{"compound": "amorphous phase of In-Ga-Zn-O with 3:2:1 cation stoichiometry", "system": "In atom (with a share of the trapped electrons; neighbours O at 2.17, 2.18, 2.18 and 2.33 Å; nearest metal Ga at 2.68 Å; 1.81 Å from the defect) at an O vacancy (charge 0; the missing O was bonded to 1 In, 2 Ga and 1 Zn; nearest metals Ga at 1.8 Å, In at 1.8 Å, Zn at 2.5 Å, Ga at 2.5 Å and Ga at 3.5 Å)", "method": "r2SCAN", "remark": "a learned potential made the glass", "Δns in the atomic sphere relative to the same atom without the defect": 0.12}
{"compound": "first transition state in the aqueous cleavage of the Si-H bond of SiH3-H by NH2O⁻", "system": "3 further explicit waters, etchant at 1 mol/L, associative path; at this point: Si-O forms and H transfer", "method": "B3LYP-D4/C-PCM", "internuclear distance of the scissile Si–H bond to the leaving group [Å]": 1.487, "absolute value of the imaginary frequency [cm-1]": 431, "Si···O distance for the bond being formed [Å]": 2.294, "attack angle relative to the bond to the leaving group [degrees]": 80}
{"compound": "AlAs", "space_group": "F-43m", "system": "O on As's site at the Al core of the 30° Shockley partial, Burgers vector 1/6⟨112⟩, line along ⟨110⟩, glide plane (111), core structure: glide set, with its core atoms paired along the line, one defect per 16.1 Å of line", "method": "HSE06 on r2SCAN geometries", "remark": "the same calculation in r2SCAN missed its lab check in Si; includes the potential of a charged line, which depends on the cell", "defect–dislocation binding energy for q = +1, positive for attraction [eV]": 1.11, "defect–dislocation binding energy for q = -1, positive for attraction [eV]": 1.03}
{"compound": "reaction CNH2* → NH2* + C* on Al/Cu-terminated η2-CuAl(001) (axes b < c < a)", "method": "optB88-vdW//rev-vdW-DF2", "remark": "the same calculation in rev-vdW-DF2 missed its lab check", "activation energy (Ea) relative to the adsorbed reactant state [eV]": 0.72}
{"compound": "C", "space_group": "Fd-3m", "system": "As on C's site next to interstitial C, charge +2, spin 1/2, about Cs symmetry, nucleus: C with 3 C at 1.52 to 1.53 Å and 1 As at 1.81 Å, 4.11 Å from the atom with the most spin", "method": "r2SCAN on HSE06 geometries", "remark": "in a test radical the isotropic part was over 25% off the all-electron value", "¹³C Fermi contact term a [MHz]": 23.9, "b(¹³C) (where A∥ = a + 2b) [MHz]": 4.98}
{"compound": "reaction EtCpH* → (EtCp)* + H* on Al/Ru-terminated RuAl(110)", "system": "EtCpH: 1-ethylcyclopentadiene", "method": "harmonic transition-state theory on rev-vdW-DF2", "remark": "this method missed its lab check on barriers", "log10 of the forward rate coefficient in s⁻¹ at 200 °C": 9.0, "log10 of the forward rate coefficient in s⁻¹ at 300 °C": 9.7, "log10 of the forward rate coefficient in s⁻¹ at 400 °C": 10.1, "base-10 logarithm of the per-site reverse rate constant in s⁻¹ at 300 °C and unit coverages": 5.1, "reactive sticking coefficient at 300 °C (log10)": 0.0}
{"compound": "β-Ga2O3", "space_group": "C2/m", "system": "C on O's site next to S on O's site, charge +1, spin 1/2, on the O site with 3 Ga at a mean 1.91 Å and the O site with 3 Ga at a mean 1.91 Å, about C1 symmetry, nucleus: Ga with 5 O at 1.92 to 2.02 Å, 2.64 Å from the atom with the most spin", "method": "HSE06", "remark": "this charge is never the stable one; the isotropic part lacks core polarization", "gallium-69 contact hyperfine constant [MHz]": 34.2, "axial hyperfine coupling constant b of ⁶⁹Ga (with A∥ = a + 2b) [MHz]": 7.40}
{"compound": "orthorhombic HfO2", "space_group": "Pca2_1, no. 29", "system": "F-Sc pair (F(O)–Sc(Hf)), charge +1, spin 1/2, on the O site with 3 Hf at a mean 2.10 Å, about C1 symmetry, nucleus: F with 1 Sc at 2.15 Å, 2 Hf at 2.24 to 2.26 Å and 1 O at 2.47 Å, part of the defect, 2.96 Å from the atom with the most spin", "method": "HSE06", "remark": "a lower, rearranged state exists; the electron may be partly the host's own; in a test radical the isotropic part was over 25% off the all-electron value", "isotropic part of the fluorine-19 hyperfine coupling [MHz]": -2.35, "axial component b of the fluorine-19 hyperfine interaction (A∥ = a_iso + 2b) [MHz]": 1.90}
{"compound": "wurtzite GaN", "system": "B-Sc pair (B(Ga)–Sc(Ga)), charge +1, Cs symmetry, local vibrational mode: the 5th highest of 8, mostly of atoms other than the defect's B, in a phonon gap", "method": "r2SCAN", "remark": "its lab check passed, but had no case like this", "harmonic frequency [cm-1]": 493}
{"compound": "diamond-cubic Ge", "space_group": "Fd-3m, no. 227", "system": "Hg at a substitutional site (Hg(Ge)), at the measured lattice, charge 0, spin 1, about C3v symmetry, nucleus: Ge with 4 Ge at 2.44 to 2.46 Å, 4.01 Å from the atom with the most spin, mean of 6 alike", "method": "DD-PBE0 on HSE06 geometries", "remark": "the ground state is unsure; probably depends on the cell's size; sensitive to the k-mesh", "net unpaired spin inside the atomic Voronoi polyhedron [electrons]": 0.034}
{"compound": "parallel bilayer of MgBr2 on GaSe in AbbA AbC stacking", "system": "stacking sequence read from the bottom up, capital letters denote anions, lattice-matched by strain", "method": "optB86b-vdW", "remark": "not checked against measurements", "potential step (top vacuum minus bottom vacuum) [mV]": 49.8}
{"compound": "vapor-phase conversion of ScH2Br and BH3 into ScH3 and BH2Br by exchange of ligands", "method": "collision-limit rate theory on PW6B95-D3(BJ)//ωB97X-D3(BJ)", "remark": "not checked against measurements; no saddle was found, and the real rate may be far lower; the pair may be trapped as a complex", "log10 of the upper-bound bimolecular rate constant in cm³/(molecule·s) at 100 °C (high-pressure limit)": -29.4, "log10 of the upper-bound bimolecular rate constant in cm³/(molecule·s) at 200 °C (high-pressure limit)": -25.2, "log10 of the upper-bound bimolecular rate constant in cm³/(molecule·s) at 300 °C (high-pressure limit)": -22.4, "log10 of the upper-bound bimolecular rate constant in cm³/(molecule·s) at 400 °C (high-pressure limit)": -20.4}
{"compound": "amorphous In-Ga-Zn oxide (In:Ga:Zn = 1:4:1)", "system": "Zn atom (neighbours O at 1.92, 1.96 and 2.05 Å; H at 1.83 Å; nearest metal Ga at 2.61 Å; 1.83 Å from the defect) at an O vacancy holding one H (charge -1; as H on metal; the missing O was bonded to 1 In, 1 Ga and 2 Zn; nearest metals Zn at 1.9 Å, Zn at 2.0 Å, Ga at 2.2 Å, In at 2.2 Å and Ga at 3.4 Å)", "method": "HSE06 ΔSCF on r2SCAN geometries", "remark": "not checked against measurements; a learned potential made the glass; metals trap two of the electrons, and in HSE06 such forms are almost never as stable as charge +1; includes a lasting rearrangement of the glass; without the cell's charged background, about 0.2 eV higher per unit of positive charge", "zinc 2p core-level binding energy minus its mean value in the film without defects [eV]": 0.23}
{"compound": "α-cristobalite SiO2(101) with 4.9 single silanols per nm²", "system": "reaction Sn-O-H* + ZnEt2 → Sn-O-ZnEt* + C2H6 (next cycle's ligand exchange; following O-H* + SnCl4 → O-SnCl3* + HCl and then O-SnCl3* + H2O → O-SnCl2(OH)* + HCl and then O-SnCl2(OH)* + H2O → O-SnCl(OH)2* + HCl and then O-SnCl(OH)2* + H2O → O-Sn(OH)3* + HCl; the grafted Sn is bonded to one O and one OH of the surface), 1.63 nm² cell", "method": "r2SCAN+rVV10", "remark": "the starting surface has a lower form", "E_HOMO (slab, vs. vacuum, after reaction, any gas product removed) [eV]": -6.42, "energy of the slab's lowest unoccupied state relative to the vacuum level after reaction and removal of any gas-phase product [eV]": -2.73, "change in slab dipole per cell along the outward normal from before to after the step, once any volatile product has left [e Å]": 0.15}
{"compound": "a single W adatom on Cu(111) with a quarter monolayer of I", "method": "RPBE", "remark": "not checked against measurements; the adatom is metastable, as it's lower once it enters or rearranges the surface; it may sink or react before it hops; functionals disagree on its spin; the added element's arrangement is assumed", "Ea for hopping along the fast-diffusion direction [eV]": 0.309}
{"compound": "tetragonal WSi2", "space_group": "I4/mmm, no. 139", "system": "0.2 at.% Si-rich", "method": "PBEsol + transition-state theory with r2SCAN vibrations", "remark": "the same calculation in r2SCAN missed its lab check on diffusion in compounds; a lower path may exist; may not be converged with the cell's size", "Arrhenius activation energy of the c-axis mass-transport diffusion coefficient of complete formula units (not a tracer coefficient) at 300 °C [eV]": 7.41, "log10 of the mass-transport (not tracer) diffusion coefficient of whole formula units in cm²/s at 100 °C along the c axis": -99.5, "log10 of the mass-transport (not tracer) diffusion coefficient of whole formula units in cm²/s at 300 °C along the c axis": -64.9, "log10 of the mass-transport (not tracer) diffusion coefficient of whole formula units in cm²/s at 400 °C along the c axis": -55.2}
{"compound": "non-crystalline In-Ga oxide of metal composition In:Ga = 1:5", "system": "O atom (bonded to 1 In and 3 Ga; to 2 In and 1 Ga without the defect; 3.77 Å from the defect) at an O vacancy (charge +2; the missing O was bonded to 3 Ga; nearest metals Ga at 1.8 Å, Ga at 1.9 Å, Ga at 3.3 Å, Ga at 3.5 Å and Ga at 3.6 Å)", "method": "r2SCAN", "remark": "such values missed their lab check; a learned potential made the glass; includes a lasting rearrangement of the glass", "¹⁷O C_Q [MHz]": -3.56, "asymmetry ηQ of the quadrupole coupling tensor": 0.43}
{"compound": "clean Ir(111) surface", "system": "Co atom (bonded to N and 3 C) of intact adsorbed Co(CO)3(NO), θ = 0.98 nm⁻²", "method": "r2SCAN+rVV10", "remark": "at best metastable, as a reacted form is lower", "d(Co–N) [Å]": 1.62, "minimum Co–C bond length [Å]": 2.03, "longest Co–C bond length [Å]": 2.05, "height above the topmost non-hydrogen atom of the adsorbate-free surface [Å]": 2.2}
{"compound": "vapor-phase conversion of WOF4 and BCl3 into WOClF3 and BCl2F by exchange of ligands", "method": "PBE0-D3(BJ)//ωB97X-D3(BJ)", "remark": "not checked against measurements", "ΔH_rxn at 298 K [kJ/mol]": -35.4}
{"compound": "atomic F on the Si-terminated C49-TiSi2(021) surface", "system": "axes a < c < b, the most weakly bound atom of an adsorbed layer of 4.9 F atoms/nm² (4 per cell), with the others left on the surface, most stable site", "method": "rev-vdW-DF2", "remark": "the real surface would probably be partly covered by its own adatoms", "vertical position of F above the clean surface's outermost atoms [Å]": 1.72, "nearest-neighbor F–Si distance [Å]": 1.64, "distance from F to its nearest F neighbor in the adlayer [Å]": 4.16, "F Bader charge [e]": -0.86}
{"compound": "cubic SrTiO3 (Pm-3m) with W on 6.25% of the Ti sites (1.0×10²¹ cm⁻³)", "system": "periodic array of neutral dopants, at the undoped r2SCAN lattice, no spin-orbit coupling", "method": "LAK on r2SCAN geometries", "remark": "not checked against measurements", "EF − EC [eV]": 0.266}
{"compound": "clean Rh(111) surface", "system": "band of the antisymmetric C-H stretch of CH3 bonded to Al and Rh (2 modes per cell) at the reacting site before the step Cl* + AlMe2* → AlMe2Cl (earlier: AlMe2Cl monomer dissociates at its bond to Cl), 1.0 nm² per periodic cell", "method": "r2SCAN+rVV10", "remark": "such values missed their lab check in r2SCAN+rVV10", "lower end of the band's harmonic frequency range [cm-1]": 3012, "highest harmonic normal-mode frequency within the band [cm-1]": 3044}
{"compound": "isolated Pt adatom at the B-type step (triangular microfacet) on Au(111)", "method": "transition-state theory on PBEsol with r2SCAN+rVV10's prefactor", "remark": "the same calculation in r2SCAN+rVV10 missed its lab check on barriers; the adatom is metastable, as it's lower once it enters or rearranges the surface; the prefactor is assumed, and may be tenfold off", "push-out rate per path for descending the step at 25 °C [s⁻¹]": 1.3e+08, "push-out rate per path for descending the step at 100 °C [s⁻¹]": 8.6e+08, "push-out rate per path for descending the step at 250 °C [s⁻¹]": 7.4e+09, "push-out rate per path for descending the step at 400 °C [s⁻¹]": 2.4e+10}
{"compound": "CuAu-ordered Ga0.5Al0.5As", "system": "Ce-on-Al substitution (Ce(Al)), ordered compound, μi set to the pure elements", "method": "HSE06", "remark": "a hybrid suits this metal reservoir poorly; not checked against measurements", "energy of defect formation with the Fermi level at the gap centre [eV]": -0.23, "lowest-formation-energy charge state at midgap [e]": 0.00, "defect formation energy at the valence band maximum (q = 0) [eV]": -0.23}